Calculated properties

formula  space group  case  measured  theory  remark  result
MgAl2O4 spinel  Fd-3m  interstitial Cl  -  G0W0 from r2SCAN + r2SCAN relaxation energies  a lower state may be missing; not converged with the cell's size; the host's gap may be too narrow; the carriers probably lie mostly on the host's atoms; the guest may have taken a host atom's site; not checked against measurements  transition level above valence band (+1/0) 4.34 eV; transition level above valence band (0/-1) 4.17 eV
zinc-blende indium monophosphide  -  iron at the indium position (FeIn)  InP (F-43m): defect level above the valence band = 0.73 eV (for Fe, acceptor), defect level below the conduction band = 0.65 eV (for Fe, deep acceptor, approximate)  DD-RSH-CAM  less sure for a partly filled d or f shell; this method missed its lab check  transition level above valence band (0/-1) 0.68 eV; transition level below conduction band (0/-1) 0.77 eV
4H-carborundum  P6_3mc  molybdenum in an interstitial position (Mo(i)), net spin 1 μB at charge +1 and 0 μB at charge 0  -  HISS  this method missed its lab check  transition level above valence band (+1/0) 2.35 eV; transition level below conduction band (+1/0) 1.33 eV
an adatom of P on free-standing monolayer phosphorene  -  -  -  rev-vdW-DF2  such values missed their lab check  transition level above valence band (+1/0) 0.18 eV; transition level below conduction band (+1/0) 0.60 eV; transition level relative to the vacuum level (+1/0) -4.98 eV; transition level above valence band (0/-1) 0.82 eV; transition level below conduction band (0/-1) -0.04 eV; transition level relative to the vacuum level (0/-1) -4.33 eV
tausonite (strontium titanium trioxide)  -  copper at the titanium position (CuTi)  -  r2SCAN with HSE06 band edges  less sure for a partly filled d or f shell; the host's gap is unsure; this method missed its lab check  transition level above valence band (-1/-2) 1.81 eV; transition level below conduction band (-1/-2) 1.52 eV; transition level above valence band (-2/-3) 3.02 eV; transition level below conduction band (-2/-3) 0.31 eV
m-zirconium(IV) oxide  -  rhenium at the zirconium position (ReZr), net spin 3 μB at charge 0 and 2 μB at charge -1  -  HISS  this method missed its lab check  transition level above valence band (0/-1) 5.24 eV; transition level below conduction band (0/-1) 0.89 eV
ZB indium monoarsenide  -  oxygen at the arsenic position (OAs)  -  DD-RSH-CAM + a hydrogenic model with r2SCAN's band mass  spin-orbit coupling matters here, and is left out; this method missed its lab check  transition level above valence band (+1/0) 0.53 eV; transition level below conduction band (+1/0) 0.00 eV
diamond cubic Si  Fd-3m  As on Si's site next to interstitial C, net spin 1 μB at charge 0 and 0 μB at charge -1  -  HSE06 hybrid DFT  it has rearranged away from the named sites  transition level above valence band (0/-1) 0.82 eV; transition level below conduction band (0/-1) 0.32 eV
orthorhombic HfO2 (hafnium(IV) oxide)  Pca2_1  tungsten in an interstitial position (W(i))  -  DD-RSH-CAM  a lower state may be missing; spin-orbit coupling matters here, and is left out; less sure for a partly filled d or f shell; an unsure finite-size correction; this method missed its lab check  transition level above valence band (+6/+5) 2.10 eV; transition level below conduction band (+6/+5) 5.00 eV
wurtzite aluminium nitride  P6_3mc  carbon at the aluminum position (CAl), in its lowest form at each charge  -  DD-r2SCAN  not checked against measurements  transition level above valence band (0/-1) 4.64 eV; pressure coefficient of the transition level's height above the valence band (0/-1) 7 meV/GPa; pressure coefficient of the transition level's depth below the conduction band (0/-1) 37 meV/GPa
β-trisilicon tetranitride  P6_3/m  nitrogen vacancy defect (VN), on the N site with 3 Si neighbours at a mean 1.74 Å, net spin 1 μB at charge 0 and 0 μB at charge -1, in a metastable form at charge 0  -  r2SCAN meta-GGA  this method missed its lab check  transition level above valence band (0/-1) 2.44 eV; transition level below conduction band (0/-1) 2.55 eV
LiNbO3-type lithium metatantalate  -  germanium at the lithium position (GeLi)  -  DD-RSH-CAM  -  transition level above valence band (+3/+1) 4.94 eV; transition level below conduction band (+3/+1) 1.68 eV
diamond (carbon)  -  platinum in an interstitial position (Pt(i))  -  DD-RSH-CAM  a lower state may be missing; spin-orbit coupling matters here, and is left out; less sure for a partly filled d or f shell; not converged with the cell's size; this method missed its lab check  transition level above valence band (+2/+1) 0.72 eV; transition level below conduction band (+2/+1) 4.83 eV; transition level above valence band (+1/0) 2.07 eV; transition level below conduction band (+1/0) 3.49 eV; transition level above valence band (0/-1) 3.10 eV; transition level below conduction band (0/-1) 2.46 eV
zinc-blende gallium monoarsenide  -  iridium in an interstitial position (Ir(i)), net spin 2 μB at charge +1 and 1 μB at charge 0, in a metastable form at charge +1  -  r2SCAN meta-GGA  the spin is unsure; this method missed its lab check  transition level above valence band (+1/0) 0.21 eV; transition level below conduction band (+1/0) 0.75 eV
cadmoselite (cadmium(II) selenide)  -  chromium at the cadmium position (CrCd)  CdSe (P63mc): defect level above the valence band = 0.64 eV (for Cr, single donor (0/+))  HSE06 hybrid DFT  spin-orbit coupling matters here, and is left out; less sure for a partly filled d or f shell; this method missed its lab check  transition level above valence band (+1/0) 0.41 eV; transition level below conduction band (+1/0) 1.18 eV
O2 occupying one S site in an unsupported 1T-phase ZrS2 monolayer  -  -  -  r2SCAN+rVV10  the same atoms are lower as another defect; such values missed their lab check  transition level above valence band (0/-2) 1.86 eV; transition level below conduction band (0/-2) -0.32 eV; transition level relative to the vacuum level (0/-2) -4.94 eV; transition level above valence band (+2/0) -0.28 eV; transition level below conduction band (+2/0) 1.81 eV; transition level relative to the vacuum level (+2/0) -7.08 eV